First-principles data

We ran r2SCAN+rVV10 on the reaction Hf(MeCp)2Me2 → Hf(MeCp)Me2* + MeCp* (Hf(MeCp)2Me2 = dimethylbis(methylcyclopentadienyl)hafnium) at a full inhibitor layer of acetylacetone (enol) (bound by Hacac → C5H7O2* + ½ H2; 2.7 per nm²) on bare W(110) (1.48 nm² cell) (remark: not checked against measurements; from a constrained structure, not a true saddle; the inhibitors move aside, over an unknown barrier) and found that its transition-state level, with the zero of energy at the separated reactants is 6.86 eV and its energy barrier with respect to the adsorbed state is 7.56 eV.